Calculated properties

alpha-cristobalite SiO2 (101) surface, single silanol coverage 4.9 /nm², reaction O-H* + B2H6 → O-B2H5* + H2 (first ligand exchange), in-plane supercell area 1.63 nm² by transition-state theory on ωB97M-V//r²SCAN+rVV10 with a CCSD(T) cluster correction (remark: r2SCAN+rVV10 missed its lab check on barriers; a lower path may exist; other bonds change too) -> base-10 logarithm of the per-site rate (s⁻¹, per free site) of barrier crossing from the gas at 1 Torr and 100 °C -9.2, base-10 logarithm of the per-site rate (s⁻¹, per free site) of barrier crossing from the gas at 1 Torr and 200 °C -6.8, base-10 logarithm of the per-site rate (s⁻¹, per free site) of barrier crossing from the gas at 1 Torr and 300 °C -5.3, base-10 logarithm of the per-site rate (s⁻¹, per free site) of barrier crossing from the gas at 1 Torr and 400 °C -4.2, log10 of the surface reaction rate constant in s⁻¹, starting from the adsorbed state, at 100 °C -2.6, log10 of the surface reaction rate constant in s⁻¹, starting from the adsorbed state, at 200 °C 0.4
dissociation of adsorbed H2 into 2 adsorbed H atoms on Rh(111) at a Cl precoverage of 4.0 nm⁻², slab cell with a surface area of 1.01 nm² by harmonic transition-state theory on r²SCAN+rVV10//rev-vdW-DF2 (remark: the same calculation in rev-vdW-DF2 missed its lab check on clean surfaces' barriers; the slab's lower magnetic state isn't used) -> log10 of the reverse rate coefficient in s⁻¹ per surface site at 300 °C, for unit coverages of the reacting species 10.4, log10(s_r) at 300 °C, with s_r the reactive sticking coefficient without blocking by the layer 0.0